Computed values

## (001) Sr3Zr2O7 surface (I4/mmm)
PET-MAD, on a structure that it relaxed and DFT didn't results
ΔE_ads of CO (ML potential for both geometry optimisation and energy): -0.36 eV